Q: What does r2SCAN+rVV10 give for the reaction O-H* + SiHCl3 → O-SiHCl2* + HCl (first ligand exchange) on amorphous SiO2 with 4.1 OH/nm² (1.45 nm² cell) (remark: one patch of a glass that a learned potential made)?
A: The zero-point correction to the activation barrier (from the adsorbed state) is -0.03 eV, the zero-point correction to the transition-state energy (relative to the separated reactants) is -0.01 eV, the zero-point correction to the adsorption energy before reaction is 0.02 eV and the zero-point correction to the reaction energy (from the separated reactants to the separated products) is -0.12 eV.

Task: estimate the r2SCAN+rVV10 result for the reaction O-H* + BCl3 → O-BCl2* + HCl (first ligand exchange) on Si(100)-2×1 saturated with coadsorbed OH and H (one pair per dimer, all OH on one side of the row) (1.18 nm² cell).
Answer: zero-point correction to the activation barrier (from the adsorbed state) -0.09 eV, zero-point correction to the transition-state energy (relative to the separated reactants) -0.04 eV, zero-point correction to the adsorption energy before reaction 0.05 eV and zero-point correction to the reaction energy (from the separated reactants to the separated products) -0.08 eV